formula & space group & case & method & remark & result \\
\hline
CePtSi & I4₁md & at a pressure of 1.5 GPa & OFR2 & - & 589 nm reflectivity 56.01 %; RI at 589 nm 2.406; extinction coefficient k at 589 nm 3.206; RI at 193 nm 1.519; extinction coefficient k at 193 nm 1.901 \\
BiLaO₆Pb₂ & C2/m & - & SOGGA & - & transverse acoustic velocity v_T in polycrystalline form 2.074 km s⁻¹; Debye temperature from elastic constants 273.3 K \\
S₂Se₂TaV & R3m & - & r²SCAN+D3(BJ) & - & net magnetization 0.15 μ_B/atom \\
AuCa₄O₅ & I4/m & - & MACE-MPA-0 (machine-learned potential) & without LO-TO splitting & ω_max(Γ) 371 1/cm \\
Cd₄OS₃ & Pmn2₁ & -1.5% uniaxial strain parallel to [100] & HSE06 hybrid DFT & - & calculated min. direct gap 1.744 eV; strain energy per atom 0.877 meV/atom; applied uniaxial stress (σ > 0 for tension) -0.803 GPa \\
C₈H₈N₂O₂ & C2/c & at a pressure of 3 GPa & GW (G0W0 from PBEsol) & - & calculated min. direct gap 4.351 eV \\
ZrTaCoSi2 & I-4m2 & - & MS0 & - & net magnetization 0.39 μ_B/atom \\
Au₄Mg₃Nb & P4/mmm & +2% biaxial strain parallel to (001) & HSE06 hybrid DFT & - & strain energy per atom 4.712 meV/atom; mean biaxial stress (tension positive) 2.060 GPa \\